Q: What does r²SCAN give for Cs2GeF2Cl4 [I4/mmm] (at 1 GPa) (remark: without LO-TO splitting)?
A: The highest optical phonon frequency at Γ is 584 1/cm.